{"formula": "LaCo2B6", "sg": "Immm", "xc": "r²SCAN", "mean Bader charge (La) [e]": 1.55, "mean Bader charge (Co) [e]": 0.29, "mean Bader charge (B) [e]": -0.35}
{"formula": "C6H6FN", "sg": "Pca21", "xc": "r2SCAN+rVV10 shifted to the HSE06 gap", "refractive index at long wavelengths": 1.80, "electronic permittivity": 3.23, "refractive index at 589 nm": 1.85, "birefringence at long wavelengths": 0.088, "birefringence at 589 nm": 0.101, "Abbe number": 19}
{"formula": "Sc2TiGaC", "sg": "P4/mmm", "xc": "r²SCAN", "interband ε2 (3 eV)": 16, "interband ε2 (5 eV)": 9.5}
{"formula": "orthorhombic K2AgCaBr5", "sg": "Cmc2_1, no. 36", "xc": "HSE", "computed least direct gap [eV]": 4.08, "computed band gap with spin-orbit coupling [eV]": 4.06}
{"formula": "rhombohedral Sc2GaN", "sg": "R-3m, no. 166", "xc": "r²SCAN", "interband ε2 (3 eV)": 9.6, "interband ε2 (5 eV)": 8.0}
{"formula": "tetragonal Sc3Au2", "sg": "P4/mbm, no. 127", "xc": "r²SCAN", "nearest neighbours (Sc–Au) [Å]": 2.81}
{"formula": "Mg4Ag4Zn3", "sg": "I4/mmm", "xc": "r²SCAN", "states at the Fermi level [per eV per atom]": 0.27}
{"formula": "triclinic RbSiSe3", "sg": "P-1, no. 2", "xc": "r2SCAN+rVV10", "electron mass (at 19° from the normal to the bc plane) [m_e]": 0.46, "electron mass (at 20° from b) [m_e]": 1.1, "electron mass (at 14° from the normal to the ab plane) [m_e]": 3.3}
{"formula": "monoclinic Zn2AuTe3", "sg": "Cc, no. 9", "xc": "HSE", "computed band gap [eV]": 0.0}
{"formula": "trigonal ordered Hf1.5Ti0.5CSe", "sg": "P3m1, no. 156", "xc": "r²SCAN", "nearest neighbours (Ti–C) [Å]": 2.23, "nearest neighbours (Hf–C) [Å]": 2.28, "nearest neighbours (Ti–Se) [Å]": 2.67, "nearest neighbours (Hf–Se) [Å]": 2.75}
{"formula": "rhombohedral C36H30Cl6Te3", "sg": "R-3, no. 148", "xc": "r2SCAN+rVV10", "formation energy [eV per atom]": 0.0}
{"formula": "orthorhombic Sc5Rh2In4", "sg": "Pbam, no. 55", "xc": "r²SCAN", "bulk modulus [GPa]": 88}
{"formula": "C5H8O7P2S2", "sg": "C2/c", "xc": "r2SCAN+rVV10", "mean electron effective mass [electron masses]": 11.00}
{"formula": "monoclinic K3Tl3CrBr8", "sg": "C2/m, no. 12", "xc": "r2SCAN+U+rVV10", "electron density of states mass [m_e]": 3.4, "effective density of conduction states at 300 K [per cm³]": 1.6e+20, "distance to the next conduction band of its spin [eV]": 1.40, "distance to the conduction bottom of the other spin [eV]": 1.43, "hole mass [m_e]": 12, "hole density of states mass [m_e]": 4.6}
{"formula": "Rb3NaPd2As2", "sg": "Pm", "xc": "r2SCAN+rVV10", "net magnetic moment [μB per atom]": 0.1}
{"formula": "monoclinic PrMoO4Cl", "sg": "P2_1/c, no. 14", "xc": "r²SCAN", "electrons per atom (filled shells, Pr 5d)": 1.1, "band centre from the valence band top (filled shells, Pr 5d) [eV]": -2.77, "electrons per atom (filled shells, Mo 4d)": 3.3, "band centre from the valence band top (filled shells, Mo 4d) [eV]": -4.28, "electrons per atom (filled shells, O 2p)": 4.7, "band centre from the valence band top (filled shells, O 2p) [eV]": -2.49}
{"formula": "Y2CoIr3P4", "sg": "P-4m2", "xc": "r²SCAN", "largest spin moment within a sphere [μB]": 1.22}
{"formula": "orthorhombic Cu8GeS6", "xc": "r²SCAN", "electrons per atom (filled shells, Cu 3d)": 9.8, "band centre from the valence band top (filled shells, Cu 3d) [eV]": -2.27, "electrons per atom (filled shells, Ge 4s)": 1.2, "band centre from the valence band top (filled shells, Ge 4s) [eV]": -11.40, "electrons per atom (filled shells, Ge 4p)": 2.2, "electrons per atom (filled shells, S 3p)": 4.8}
{"formula": "orthorhombic FeNi5", "sg": "Amm2, no. 38", "xc": "r²SCAN", "bulk modulus [GPa]": 213}
{"formula": "triclinic RbNa2MnBr6", "sg": "P1, no. 1", "xc": "HSE", "computed least direct gap [eV]": 1.09}
{"formula": "monoclinic Ca6MgIn3", "sg": "P2_1/m, no. 11", "xc": "r²SCAN", "electrons per atom (filled shells, In 5s)": 1.6, "band centre from the Fermi level (filled shells, In 5s) [eV]": -5.24, "electrons per atom (filled shells, In 5p)": 3.2, "band centre from the Fermi level (filled shells, In 5p) [eV]": -1.42}
{"formula": "tetragonal SrRh2Al2", "sg": "P4/nmm, no. 129", "xc": "r²SCAN", "plasma frequency [eV]": 3.50, "rms Fermi velocity [×10⁵ m/s]": 4.66, "resistivity times mean free path [×10⁻¹⁶ Ω m²]": 20.2, "lowest plasma frequency [eV]": 2.15, "highest plasma frequency [eV]": 4.01, "resistivity times mean free path along best axis [×10⁻¹⁶ Ω m²]": 15.7}
{"formula": "tetragonal Sc2Rh4ZnAl", "sg": "P4/mmm, no. 123", "xc": "r²SCAN", "shear modulus [GPa]": 79.0, "Young's modulus [GPa]": 206, "Poisson ratio": 0.30, "density [g/cm³]": 8.34, "hydrostatic bulk modulus [GPa]": 174, "universal anisotropy index": 0.00}
{"formula": "MnFe2CoP2", "sg": "Pmc21", "xc": "r²SCAN", "nearest neighbours (Co–P) [Å]": 2.15, "nearest neighbours (Fe–P) [Å]": 2.18, "nearest neighbours (Mn–P) [Å]": 2.42}